diamond cubic silicon, aluminum–fluorine complex (Al_Si–Fᵢ), charge state 0, C1 symmetry | RPBE at r²SCAN's lattice | bond length F-Si (at the defect, 64-site cell, one k-point) 1.719 Å | bond length Al-F (at the defect, 64-site cell, one k-point) 1.822 Å